First-principles data

1. VNi5Pd2 [Pbam]: r²SCAN enthalpy of formation -0.05 eV/atom
2. Sc3Cu2Ga9 [Immm]: r²SCAN enthalpy of formation -0.44 eV/atom
3. VW<sub>2</sub>Si<sub>6</sub> [C222, no. 21]: r²SCAN enthalpy of formation -0.33 eV/atom
4. Ba<sub>3</sub>Hf<sub>2</sub>O<sub>5</sub>S<sub>2</sub> [I4/mmm, no. 139]: r²SCAN enthalpy of formation -3.23 eV/atom